First-principles data

According to GGA-PBE, Al1 Ga1 In1 O6 Sc1 (R3, No. 146) has a theoretical energy gap of 3.0 eV.
According to GGA-PBE, the (001) surface of Co2Cu (P2/m) (18.2 Å film) has a theoretical energy gap of 0.0 eV.
According to rVV10, the neutral F interstitial in Se4 Te2 Zr3 (P3m1, No. 156) (36-site supercell) has a density of electronic states g(E) within roughly 0.4 eV on either side of the Fermi level of 0.224 states/eV per atom.
According to GGA-PBE, the (010) surface of Si2C (C2221) (3.7 Å film) (remark: doubtful) has an E_vac − E_F of 4.5 eV.